DFT results

Q: What does DFT-r2SCAN give for hexagonal ScSe (space group P-6m2, No. 187)?
A: The cell parameter a is 3.666 Å and the c-axis length is 3.547 Å.

Q: What does DFT-r2SCAN give for rhombohedral ordered W0.875Mo0.125 (space group R-3m, No. 166)?
A: The cell parameter a is 8.960 Å and the c-axis length is 10.98 Å.

Task: estimate the DFT-r2SCAN result for Sr2Au (space group I4/mcm).
Answer: cell parameter a 7.657 Å and c-axis length 7.353 Å

Q: What does DFT-r2SCAN give for a scandium substitutional on magnesium (4-fold site) in trigonal Mg3Nb6O11 (space group P-3m1, No. 164) (1/6 substitution)?
A: The cell parameter a is 6.061 Å, the c-axis length is 7.485 Å, the average distance from the impurity site to the 4 nearest atoms is 1.992 Å and the relative change in mean atomic volume is 0.631 %.

Task: estimate the DFT-r2SCAN result for SrInP (space group Pnma).
Answer: cell parameter a 7.487 Å, b-axis length 4.800 Å, c-axis length 9.271 Å, density 4.653 g/cm^3, mean nearest-neighbor separation 2.757 Å and shortest interatomic distance d_min 2.585 Å

Task: estimate the DFT-r2SCAN result for PtCu6Zn (space group P4/mmm).
Answer: cell parameter a 5.172 Å and c-axis length 3.653 Å

Task: estimate the DFT-r2SCAN result for a sodium substitutional on niobium in ilmenite LiNbO3 (1/8 substitution).
Answer: cell parameter a 5.239 Å, c-axis length 14.29 Å, average distance from the impurity site to the 6 nearest atoms 2.358 Å and relative change in mean atomic volume 1.587 %

Task: estimate the rev-vdW-DF2 result for orthorhombic SnZnSe2 (space group Pmn2_1, No. 31).
Answer: cell parameter a 4.207 Å, b-axis length 11.82 Å, c-axis length 4.223 Å, density 5.409 g/cm^3, mean nearest-neighbor separation 2.647 Å and mean nearest-neighbour (NN) distance of selenium for a coordination number of 4 2.738 Å

Q: What does rev-vdW-DF2 give for Ge2BiTaO6 (space group P1) (remark: doubtful: the cells may differ in a second way, such as a distortion that only some of them made, so their differences needn't come from the stated change)?
A: The cell parameter a is 5.468 Å, the b-axis length is 5.501 Å, the c-axis length is 8.047 Å and the density is 6.291 g/cm^3.

Q: What does DFT-r2SCAN give for Ni substituting for Mg in MgCu2SiS4 (space group Pmn21) (1 in 4)?
A: The cell parameter a is 7.442 Å, the b-axis length is 6.365 Å, the c-axis length is 6.173 Å, the average distance from the impurity site to the 4 nearest atoms is 2.309 Å and the relative change in mean atomic volume is -1.505 %.

Task: estimate the rVV10 result for triclinic SeS (space group P1, No. 1).
Answer: cell parameter a 4.161 Å, b-axis length 4.253 Å and c-axis length 9.693 Å

Task: estimate the DFT-r2SCAN result for B substituting for P in ScZr2P (space group Cmcm) (1 in 6).
Answer: cell parameter a 3.569 Å, b-axis length 10.67 Å, c-axis length 8.359 Å, average distance from the impurity site to the 9 nearest atoms 2.711 Å and relative change in mean atomic volume -0.943 %